Computed values

Task: estimate the PBEsol+D3(BJ) result for Sb substituting for P in SrGeP2O8 (space group C2/c) (1 in 8).
Answer: theoretical largest E_g near the Fermi energy 3.494 eV and theoretical gap between the highest occupied and lowest unoccupied levels 3.494 eV

Task: estimate the PET-OMat-S (machine-learned potential) result for Ru₂Ni₂Cu (space group I4/mmm, no. 139).
Answer: arithmetic mean of the Voigt and Reuss shear moduli 110.0 GPa, Hill-averaged Young's modulus 281.6 GPa, elastic constant C11 395.8 GPa, elastic constant C12 97.23 GPa, elastic constant C13 168.4 GPa and elastic constant C33 270.8 GPa